[LDA] tetragonal polymorph of HfO2 (P42/nmc) with cerium replacing 37.5% of the host cations, fully relaxed, single Hf20Ce12O64 SQS (remark: not checked against measurements; the tetragonal cell is distorted, and is tetragonal only on average): average high-frequency dielectric constant ε∞ = 6.23
[r²SCAN+rVV10] tetragonal polymorph of Hf0.5Zr0.5O2 (P42/nmc) with silicon replacing 18.8% of the host cations, fully relaxed, single Hf13Zr13Si6O64 SQS (remark: not checked against measurements; the tetragonal cell is distorted, and is tetragonal only on average; the cell is held, and may deform if free): average high-frequency dielectric constant ε∞ = 4.58
[r²SCAN+rVV10] tetragonal polymorph of Hf0.5Zr0.5O2 (P42/nmc) with tin replacing 6.25% of the host cations, Hf15Zr15Sn2O64 SQS supercell, one configuration, matched to the polar phase's (111) plane at 0% biaxial strain, own lowest-energy orientation (remark: not checked against measurements): average high-frequency dielectric constant ε∞ = 4.89
[LDA] polar orthorhombic HfO2 (space group 29) with a cation-site Si fraction of 6.25%, fully relaxed, single Hf30Si2O64 SQS (remark: not checked against measurements): average high-frequency dielectric constant ε∞ = 5.06
[r²SCAN+rVV10] t-HfO2:Ca (P42/nmc) with 3.12% Ca on the cation sublattice and 1.56% charge-compensating V_O on the O sublattice, Hf31CaO63 SQS supercell, one configuration, matched to the polar phase's (111) plane at -3% biaxial strain, own lowest-energy orientation (remark: not checked against measurements; the tetragonal cell is distorted, and is tetragonal only on average): average high-frequency dielectric constant ε∞ = 4.56
[r²SCAN] m-HfO2 (space group P21/c) with substitutional Y at 3.12% and Sc at 3.12% of cation sites plus charge-compensating vacancies at 1.56% of O sites, fully relaxed, single Hf30YScO63 SQS (remark: not checked against measurements): average high-frequency dielectric constant ε∞ = 4.50
[HSE] Al–Ce co-doped polar o-phase HfO2 (Pca2_1) with Al on 12.5% and Ce on 6.25% of cation sites, compensated by vacancies on 3.12% of O sites, fully relaxed, single Hf26Al4Ce2O62 SQS (remark: not checked against measurements; the polar phase is strongly distorted): average high-frequency dielectric constant ε∞ = 4.32
[GGA-PBEsol] carbon-doped HfO2, monoclinic P21/c polymorph, 12.5% cation-site doping, fully relaxed, single Hf28C4O64 SQS (remark: not checked against measurements): average high-frequency dielectric constant ε∞ = 4.60
[GGA-PBEsol] polar o-ZrO2 with 6.25% of the cations replaced by Ga and 1.56% of the O sites left vacant as compensation, fully relaxed, single Zr30Ga2O63 SQS (remark: not checked against measurements): average high-frequency dielectric constant ε∞ = 5.44
[GGA-PBEsol] t-HfO2:Y (P42/nmc) with 6.25% Y on the cation sublattice and 1.56% charge-compensating V_O on the O sublattice, Hf30Y2O63 SQS supercell, one configuration, matched to the polar phase's (111) plane at +3% biaxial strain, own lowest-energy orientation (remark: not checked against measurements; the tetragonal cell is distorted, and is tetragonal only on average): average high-frequency dielectric constant ε∞ = 5.01
[r²SCAN+rVV10] m-ZrO2 (space group P21/c) with substitutional La at 12.5% and Ti at 6.25% of cation sites plus charge-compensating vacancies at 3.12% of O sites, fully relaxed, single Zr26La4Ti2O62 SQS (remark: not checked against measurements): average high-frequency dielectric constant ε∞ = 4.89
[r²SCAN] tetragonal (P42/nmc) HfO2 with La on 6.25% of the cation sites and F on 3.12% of the anion sites, stress-free, one quasi-random Hf30La2O62F2 cell (remark: not checked against measurements; the tetragonal cell is distorted, and is tetragonal only on average): average high-frequency dielectric constant ε∞ = 4.58
[LDA] tetragonal HfO2 in P42/nmc with Y at 12.5% and Ti at 6.25% of the cation sites and O vacancies at 3.12% of the O sites for charge neutrality, fully relaxed, single Hf26Y4Ti2O62 SQS (remark: not checked against measurements; the tetragonal cell is distorted, and is tetragonal only on average): average high-frequency dielectric constant ε∞ = 5.16
[GGA-PBEsol] polar orthorhombic (Pca21) ZrO2 with S on 3.12% of the anion sites, relaxed lattice, Zr32O62S2 simulation cell (remark: not checked against measurements): average high-frequency dielectric constant ε∞ = 5.79
[HSE] tetragonal polymorph of HfO2 (P42/nmc) with cerium replacing 18.8% of the host cations, fully relaxed, single Hf26Ce6O64 SQS (remark: not checked against measurements; the tetragonal cell is distorted, and is tetragonal only on average): average high-frequency dielectric constant ε∞ = 4.68
[r²SCAN+rVV10] tetragonal polymorph of Hf0.5Zr0.5O2 (P42/nmc) with titanium replacing 6.25% of the host cations, fully relaxed, single Hf15Zr15Ti2O64 SQS (remark: not checked against measurements; the cell is held, and may deform if free): average high-frequency dielectric constant ε∞ = 4.99